DFT results

| Compound | Space group | System | Theory | Remark | Result |
|---|---|---|---|---|---|
| monoclinic HfO2(001) between Ti3AlC(001) electrodes | - | O atom (bonded to 4 Hf at 2.11 to 2.37 Å; 3.7 Å from the defect's centre; 4.3 Å into the monoclinic HfO2(001) from the electrode's outer plane) at H on O's site (1.6 Å into the monoclinic HfO2(001) from the electrode's outer plane) in a stack | PBEsol ΔSCF on r²SCAN geometries | atoms' shifts narrowly missed their lab check; one small model of the interface; the stack's own moments are left out; the oxide's binding energies are probably too high | O 1s CEBE (zero at EF, scale calibrated to one measured line) 531.75 eV |
| reaction Co(CH2CHCH2)(CO)3* → Co(CO)3* + CH2CHCH2* on Si-terminated CoSi2(111) precovered with 5.4 CH3 per nm² | - | in-plane cell area 1.49 nm² | harmonic transition-state theory on r²SCAN+rVV10//rev-vdW-DF2 | the same calculation in rev-vdW-DF2 missed its lab check on clean surfaces' barriers; the surface itself rearranges; the barrier may be far too high, as the path may not begin at the reactant's lowest pose; a lower path may have been missed; may be too fast, as any rise to the separated fragments isn't counted | log10 k_fwd (s⁻¹) at 200 °C -6.2; log10 k_fwd (s⁻¹) at 300 °C -2.3; log10 k_fwd (s⁻¹) at 400 °C 0.5 |
| ordered Mg0.5Zn0.5O | Pmc21, No. 26 | substitutional yttrium on the zinc site, ordered structure, atoms exchanged with the bulk elements | rev-vdW-DF2 with HSE06 band edges | not checked against measurements | formation energy with the Fermi level at midgap -4.51 eV; stable charge state q at midgap EF 1 e |
| (101) surface of α-cristobalite SiO2 with 4.9 Q³ silanols per nm² | - | reaction O-SiHCl2* + OH → O-SiCl2* + H2O (hydrogen abstraction by a radical; following O-H* + SiHCl3 → O-SiHCl2* + HCl; the grafted Si is bonded to one O of the surface), in-plane supercell area of 1.63 nm² | HSE06-D3(BJ)//r²SCAN+rVV10 | not checked against measurements; a higher saddle may lie on the way; depends by tenths of an eV on whether the radical is hydrogen-bonded; depends on whether the radical takes a hydrogen bond; the saddle covers only a later part of the step | activation barrier from the start of the path 1.21 eV; relative energy of the TS (separated reactants = 0) -0.39 eV |
| the fourth transition state in the aqueous cleavage of the Zr-O bond of Zr(OH)3-OZr(OH)3 (a cluster model of ZrO2) by HF2⁻ | - | 2 further explicit waters, etchant at 1 mol/L, a path on which the metal first binds the new group; at this point: Zr-O breaks | ωB97M-V/SMD//B3LYP-D4 | - | Wiberg bond index of the Zr–O bond to the leaving group 0.06; net atomic charge of the zirconium centre from intrinsic atomic orbitals 1.84 e; IAO atomic charge on the departing O atom -0.88 e |
| fluorinated monoclinic HfO2(-111), with 18.3 F per nm² | - | surface F atom (bonded to 2 Hf; 1.4 Å below the adsorbate-free surface's top heavy atom) beside intact adsorbed Ta(NMe2)5, coverage 0.76 per nm² | PBEsol ΔSCF on r²SCAN+rVV10 geometries | its lab check passed, but had no case like this; the surface is metastable, as it has a lower form; a bond of the surface opens | F 1s binding energy (referenced to the vacuum level of the adsorbate-free surface, calibrated to one measured line) 692.90 eV |
| Hf | P63/mmc, No. 194 | interstitial chromium | r²SCAN | - | local magnetic moment on Cr 1.32 Bohr magnetons; relaxation volume 14.6 Å^3; nearest Cr–Hf separation 2.27 angstrom |
| unsupported 8-cation-layer (101) slab cleaved from ferroelectric o-ZrO2 (Pca21) | - | bulk P along [001], H2O surface density of 5 per 37 Å² on each of the two faces | r²SCAN+rVV10 | not checked against measurements; it may have no barrier to the lower form; only metastable | mean Bader charge of H2O bound to no cations (at the polarization's positive face) -0.01 e; mean Bader charge on H2O bonded to 1 cation at the positive polar face -0.02 e |
| non-polar orthorhombic (Pbcn) HfO2 with Y on 6.25% of the cation sites and Ta on 6.25% of the cation sites | - | clamped to the polar phase's (001) plane at 0% biaxial strain, in its own lowest orientation, one quasi-random Hf28Y2Ta2O64 cell | r²SCAN+rVV10 | not checked against measurements | smallest pseudocubic lattice constant 5.030 angstrom; intermediate pseudocubic lattice parameter 5.239 angstrom; longest edge of the pseudocubic cell 5.622 angstrom |
| AlAs | F-43m | interstitial Cu at the Al core of the 30° Shockley partial, Burgers vector 1/6⟨112⟩, line along ⟨110⟩, glide plane (111), core structure: glide set, with its core atoms paired along the line, one defect per 16.1 Å of line | r²SCAN | not checked against measurements | ε(+1/-1) − E_VBM in the bulk 1.80 eV |
| interstitial Cu near the interface of amorphous HfO2 on amorphous InGaZn4O7 | - | 1.7 Å into the amorphous InGaZn4O7 from interface 2, bonded to 4 O at charge +3, bonded to 3 O + 2 Zn at charge +1 | HISS | one site in one model; includes a wider rearrangement of the stack; the defect moves or rebonds away from this site; its depth differs with its charge | effective electron correlation energy, U_eff, of the defect in charge state +2 1.96 eV |
| Sr-substituted polar orthorhombic Hf0.5Zr0.5O2 with Sr on 6.25% of cation sites and 3.12% of the O sites vacant to compensate it | - | (001) film, in-plane biaxial strain +2%, a single quasi-random Hf15Zr15Sr2O62 configuration | r²SCAN+rVV10 | - | cell volume per cation 34.98 Å^3; mean polar displacement of the anions from their fluorite sites 0.253 angstrom; half the trace of the in-plane stress tensor (tensile positive) 7.5 GPa |
| amorphous In-Ga-Zn-O (In:Ga:Zn = 3:2:1) | - | Ga atom (neighbours O at 1.92, 1.92, 1.93, 1.94 and 2.02 Å; nearest metal Zn at 3.11 Å; 4.55 Å from the defect) at an O vacancy with one H 2.8 Å away (charge 0; as H on metal; the missing O was bonded to 1 In, 1 Ga and 2 Zn; the metals nearest to the vacant site are Ga at 2.0 Å, In at 2.0 Å, Zn at 2.2 Å, Zn at 2.5 Å and In at 3.6 Å) | r²SCAN | not checked against measurements; a learned potential made the glass; it may ionize in a larger cell; this method's Ga and In couplings were 30 to 70% too small in two measured radicals; the isotropic part lacks core polarization; this form is never the stable one in HSE06 | isotropic hyperfine coupling a_iso of gallium-69 112 MHz; gallium-69 principal hyperfine value of least magnitude 108 MHz; ⁶⁹Ga hyperfine principal value (intermediate in magnitude) 108 MHz; largest-magnitude principal value of the ⁶⁹Ga hyperfine tensor 121 MHz |
| the gas-phase dissociative ionization e⁻ + SbCl2(OiPr) → SbCl2⁺ + OiPr + 2 e⁻ | - | - | B2GP-PLYP-D3(BJ)//ωB97X-D3(BJ) | not checked against measurements | thermochemical reaction threshold ΔE(0 K) 11.56 eV |
| Ir(111) (clean) | - | band of the Ir-Si stretch of Si bonded to three C and Ir (mixed with the skeletal bend at Si bonded to three C and Ir; one mode per cell) at the reacting site after the step SiHMe3 → SiMe3* + H*, in-plane cell area of 1.0 nm² | r²SCAN+rVV10 | the product may have lower forms | average length of the bonds undergoing the stretching vibration 2.422 angstrom; bond-projected interatomic force constant in Cartesian coordinates 5.2 eV/Å²; relative weight of the specified vibration in the band 49 % |
| gas-phase dissociation Co(NH2)(cod)⁺ → Co(NH2) + cod⁺ | - | cod: 1,5-cyclooctadiene | ωB97M-V//ωB97X-D3(BJ) | not checked against measurements; spin-contaminated | dissociation energy (T = 0 K) 4.47 eV |